Computed values

yttrium indium oxide (Pnma) was studied in r2SCAN+rVV10, where its density equals 6.53 g/cm³, its energy above competing phases equals 32 meV/atom and its cohesive energy equals 5.99 eV/atom.
KCePd6Se8 (Pm-3) was studied in r²SCAN, where its density equals 6.89 g/cm³, its energy above competing phases equals 33 meV/atom, its cohesive energy equals 3.88 eV/atom and its states at Fermi level equals 0.39 per eV per atom.
Within r²SCAN, Mo5B6 (Cmmm) is found to have a density of 8.35 g/cm³, an energy above competing phases of 41 meV/atom, a cohesive energy of 6.40 eV/atom and a states at Fermi level of 0.39 per eV per atom.
Ag8Sn3RuTe4S8 (Fmm2) was studied in r2SCAN+rVV10, where its density equals 5.58 g/cm³, its energy above competing phases equals 146 meV/atom and its cohesive energy equals 3.39 eV/atom.
Within r2SCAN+rVV10, RhIn15Ga16Sb32 (C2) is found to have a density of 5.70 g/cm³, an energy above competing phases of 51 meV/atom and a cohesive energy of 3.04 eV/atom.
LuThNi10 (Pmmm) was studied in r²SCAN, where its density equals 10.32 g/cm³, its energy above competing phases equals 3 meV/atom, its cohesive energy equals 5.06 eV/atom and its states at Fermi level equals 0.74 per eV per atom.
Within r²SCAN, Mg4CdS5 (R3m) is found to have a density of 2.65 g/cm³, an energy above competing phases of 29 meV/atom and a cohesive energy of 3.74 eV/atom.
sodium hydrogen cyanamide (Pbcm) was studied in r²SCAN, where its density equals 1.84 g/cm³, its energy above competing phases equals 41 meV/atom and its cohesive energy equals 4.47 eV/atom.
Ni2AuAl (P4/mmm) was studied in r²SCAN, where its density equals 11.08 g/cm³, its energy above competing phases equals 71 meV/atom, its cohesive energy equals 4.39 eV/atom and its states at Fermi level equals 0.50 per eV per atom.
Within PBEsol, β-divanadium nitride (P-31m) is found to have a density of 6.31 g/cm³, an energy above competing phases of -120 meV/atom and a states at Fermi level of 0.53 per eV per atom. As measured, it has a density of 5.99 g/cm³ (hexagonal, theoretical density).
Within r²SCAN, Sr3P3N7 (P2/c) is found to have a density of 4.29 g/cm³, an energy above competing phases of -47 meV/atom and a cohesive energy of 4.95 eV/atom.
Within r2SCAN+rVV10, Ca2PI (R-3m) is found to have a density of 3.38 g/cm³, an energy above competing phases of -67 meV/atom and a cohesive energy of 4.00 eV/atom.
Al2Se2S (Imm2) was studied in r2SCAN+rVV10, where its density equals 3.40 g/cm³, its energy above competing phases equals 19 meV/atom and its cohesive energy equals 4.26 eV/atom.
Within r2SCAN0, Ba7HoAl16O32 (P1) is found to have a density of 4.23 g/cm³ and an energy above competing phases of 50 meV/atom.
Y8ScAl7O24 (P-1) was studied in r2SCAN0, where its density equals 5.36 g/cm³ and its energy above competing phases equals 20 meV/atom.
Within r2SCAN+U, BaCu3Sn4O12 (Im-3) is found to have a density of 7.11 g/cm³ and an energy above competing phases of 38 meV/atom.
Within r2SCAN+rVV10, InGaS3 (Cmc21) is found to have a density of 4.18 g/cm³, an energy above competing phases of -9 meV/atom and a cohesive energy of 3.77 eV/atom.
Within r2SCAN+rVV10, Mg2ZnSe2S (Cc) is found to have a density of 3.57 g/cm³, an energy above competing phases of 56 meV/atom and a cohesive energy of 3.58 eV/atom.
Cu3Al (Pmmn) was studied in r²SCAN, where its density equals 7.48 g/cm³, its energy above competing phases equals -2 meV/atom and its states at Fermi level equals 0.32 per eV per atom.
Within r²SCAN, Nd3IO7 (Cmc21) (no spin) is found to have a density of 6.61 g/cm³.
Within r²SCAN, U8Ge23 (P4/mmm) (NSP calculation) is found to have a density of 10.21 g/cm³, a cohesive energy of 4.53 eV/atom and a states at Fermi level of 0.892 per eV per atom.
Within r²SCAN, Sr4Zn3Ge (Pmm2) is found to have a density of 4.17 g/cm³, an energy above competing phases of 48 meV/atom, a cohesive energy of 2.27 eV/atom and a states at Fermi level of 0.63 per eV per atom.
YZrZn17 (R3m) was studied in r²SCAN, where its density equals 7.50 g/cm³, its energy above competing phases equals 3 meV/atom, its cohesive energy equals 2.07 eV/atom and its states at Fermi level equals 0.18 per eV per atom.
Within r2SCAN+U, LaFe3(BO3)4 (R32) is found to have a density of 4.36 g/cm³ and an energy above competing phases of 15 meV/atom.